Simulation summary

r2SCAN+rVV10 gives a surface Zn atom (bonded to 3 O; 1.6 Å below the adsorbate-free surface's top heavy atom; one of 2 alike) beside intact adsorbed aniline on ZnO(0001) (wurtzite, hydroxylated, 5.6 bridging OH/nm²) (adsorption density 0.92 nm⁻²) (remark: the slab has an unscreened polarization field; a bond of the surface opens) a distance from Zn to its nearest bonded O neighbour of 1.89 Å and a maximum bond distance r_max(Zn–O) of 1.92 Å.
r2SCAN+rVV10 gives a surface Zn atom (bonded to 4 O; 2.6 Å below the adsorbate-free surface's top heavy atom) beside intact adsorbed pyridine on a-InGaZnO4 with OH coverage of 6.9 nm⁻² (adsorption density 0.86 nm⁻²) (remark: one small patch, and a learned potential made the glass; the surface is metastable, as it has a lower form; a bond of the surface opens) a distance from Zn to its nearest bonded O neighbour of 1.90 Å and a maximum bond distance r_max(Zn–O) of 2.05 Å.